{"formula": "monoclinic HfO2", "sg": "P21/c", "case": "vacancy of Hf next to a vacancy of O, charge -1, spin 1/2, on the O site with 3 Hf at a mean 2.08 Å, about C1 symmetry, nucleus: Hf with 7 O at 2.05 to 2.23 Å, 2.19 Å from the atom with the most spin", "xc": "r²SCAN on HSE06 geometries", "remark": "this charge is never the stable one; the isotropic part lacks core polarization", "isotropic ¹⁷⁷Hf hyperfine coupling a [MHz]": -19.7, "axial ¹⁷⁷Hf hyperfine coupling b (A∥ = a + 2b) [MHz]": -0.18}